{"compound": "As4Ga4InP", "space_group": "R3m", "method": "r2SCAN", "volume [Å³ per atom]": 23.3}
{"compound": "trinickel nitride (Ni3N)", "space_group": "P6322", "method": "r2SCAN+rVV10", "density of states within about 0.2 eV of the Fermi level [states/eV per atom]": 0.558}
{"compound": "Bi2O7Sr2", "space_group": "Imma", "system": "-0.5% biaxial strain in the (010) plane", "method": "r2SCAN", "remark": "without LO-TO splitting", "top optical phonon [cm⁻¹]": 688}
{"compound": "In2MgO6Zn2", "space_group": "R3m", "method": "r2SCAN+D3(BJ)", "computed smallest direct gap [eV]": 1.571}
{"compound": "AgAuO2Sn", "space_group": "C2/c", "method": "PBEsol", "remark": "doubtful", "mean electronic relative permittivity": 10.40, "long-wavelength refractive index (mean over directions)": 3.225}
{"compound": "K2Rb2SSe", "space_group": "P4mm", "method": "B1WC", "computed band gap [eV]": 2.71}
{"compound": "PtTa", "space_group": "P4/nmm", "system": "-1.5% biaxial strain in the (100) plane", "method": "r2SCAN+D3(BJ)", "density of states within about 0.2 eV of the Fermi level [states/eV per atom]": 0.434, "mean Fermi velocity [10⁵ m/s]": 5.943, "energy relative to the unstrained cell [meV/atom]": 6.192, "mean in-plane stress, positive in tension [GPa]": -3.872}
{"compound": "AgLi7O4", "space_group": "P-43m", "method": "MS-PBEl", "computed band gap [eV]": 2.66}
{"compound": "indium orthovanadate-V", "method": "r2SCAN", "computed band gap [eV]": 1.99}
{"compound": "PbPt4Si3Ti4", "space_group": "I-42m", "method": "PET-OMAD-S (machine-learned potential)", "elastic constant C44 [GPa]": 83.41, "Poisson's ratio (Hill average)": 0.315, "longitudinal speed of sound in a polycrystal [km/s]": 5.043, "transverse speed of sound in a polycrystal [km/s]": 2.623, "elastic Debye temperature [K]": 336.6}
{"compound": "La3Ni2Au", "space_group": "P4/mmm", "method": "PBEsol", "remark": "without LO-TO splitting", "top optical phonon [cm⁻¹]": 116}
{"compound": "AgGeIn2Sr", "space_group": "I4mm", "method": "PET-MAD-S 1.6 (machine-learned potential)", "lowest optical phonon at the zone centre (negative if imaginary) [cm⁻¹]": 64.36}
{"compound": "CuGaSeTe", "space_group": "I212121", "system": "+2.4% biaxial strain in the (100) plane, other dimensions held", "method": "PET-OMat-S+D3(BJ) (machine-learned potential)", "lowest optical phonon at the zone centre (negative if imaginary) [cm⁻¹]": 53.72}
{"compound": "CaPt2ScTi", "space_group": "I-4m2", "method": "SCAN+rVV10", "volume [Å³ per atom]": 20.7}
{"compound": "AsLaPd", "space_group": "Cmcm", "method": "PBEsol", "energy of formation [eV per atom]": -1.26}
{"compound": "MgNZr3", "space_group": "Pmmm", "system": "at 8 GPa", "method": "PBEsol", "density of states within about 0.2 eV of the Fermi level [states/eV per atom]": 0.605}